Calculations on the (010) face of In3Pd7 (C2/m) (film 8.2 angstroms in thickness) with MGGAC yield a density of states within about 0.2 eV of the Fermi level of 0.399 states/eV per atom.